[HSE06] Sn3Ge5 (#8), Al_Sn (site 3 of 3), 1-in-12 replacement: density of states within about 0.4 eV of the Fermi level = 0.106 states/eV per atom
[HSE06] Sc2IrInO8 (#65), neutral V_O (next to 1 Ir), 24-atom supercell: density of states within about 0.4 eV of the Fermi level = 0.224 states/eV per atom
[PBEsol] Ti7C2N5 (#12), P_N (site 2 of 3), 20% P doping: density of states within about 0.4 eV of the Fermi level = 0.393 states/eV per atom
[r2SCAN] VZrCN (#166), Ti_V, 1-in-8 replacement: density of states within about 0.4 eV of the Fermi level = 0.414 states/eV per atom
[PBEsol] antiperovskite La3InN (#221), neutral V_N, 40-atom supercell: density of states within about 0.4 eV of the Fermi level = 0.663 states/eV per atom
[r²SCAN+SOC] NbAuIn (P63/mmc): density of states within about 0.4 eV of the Fermi level = 0.826 states/eV per atom
[PBEsol] TiMo11 (Cmmm): density of states within about 0.4 eV of the Fermi level = 0.575 states/eV per atom, shear modulus (Hill average) = 118.5 GPa, Young's modulus (Hill average) = 309.3 GPa, Poisson's ratio (Hill average) = 0.306, longitudinal speed of sound in a polycrystal = 6.512 km/s, transverse speed of sound in a polycrystal = 3.445 km/s
[HSE06] Nb4IrPd3Si4 (#6), neutral Pd_Nb (site 2 of 4), 24-atom supercell: density of states within about 0.4 eV of the Fermi level = 0.372 states/eV per atom